Calculated properties

Within r²SCAN+rVV10, a top Hf atom (originally bonded to 4 O and 3 Cl) carrying 3 I (the surface has 3 Cl fewer) on chlorinated monoclinic HfO2(-111), with 9.2 Cl per nm² (1.31 nm² cell) (remark: includes the strain of a crowded layer) is found to have a Bader charge of the Hf atom of 2.29 e, a total Bader charge of the ligands of -1.69 e, an outward displacement of the Hf atom of 4.00 Å, a length of the Hf atom's shortest bond to the surface of 2.55 Å and a number of the Hf atom's remaining bonds to the surface of 1.
A top Hf atom (originally bonded to 6 F) carrying 1 NH3 on HfF4(100) (1.52 nm² cell) was studied in r²SCAN+rVV10, where its Bader charge of the Hf atom equals 2.90 e, its total Bader charge of the ligands equals 0.14 e, its outward displacement of the Hf atom equals 0.04 Å, its length of the Hf atom's shortest bond to the surface equals 2.06 Å and its number of the Hf atom's remaining bonds to the surface equals 5.
Within r²SCAN+rVV10, a top Hf atom (originally bonded to 6 O) carrying 2 acnac (the surface has 2 H on its O atoms; acnac = 4-iminopent-2-en-2-olate) on bare m-HfO2(-111) surface (cell area 1.31 nm²) (remark: a state may be metastable) is found to have a Bader charge of the Hf atom of 2.76 e, a total Bader charge of the ligands of -1.38 e, an outward displacement of the Hf atom of 0.04 Å, a length of the Hf atom's shortest bond to the surface of 2.05 Å and a number of the Hf atom's remaining bonds to the surface of 5.
Within r²SCAN+rVV10, a top Hf atom (originally bonded to 6 F) carrying 1 THF on (100)-oriented HfF4 surface (cell area 1.52 nm²) is found to have a Bader charge of the Hf atom of 2.91 e, a total Bader charge of the ligands of 0.13 e, an outward displacement of the Hf atom of 0.09 Å, a length of the Hf atom's shortest bond to the surface of 2.07 Å and a number of the Hf atom's remaining bonds to the surface of 5.